| crystal | symmetry | system | method | Be–As separation averaged over 4 neighbours of the defect's beryllium atom (64-site supercell, single-k-point sampling) [Å] | total spin magnetic moment [μB] |
|---|---|---|---|---|---|
| zinc-blende GaAs | F-43m | As on Ga's site next to Be on Ga's site, charge +1, Cs symmetry | r2SCAN | 2.296 | 0 |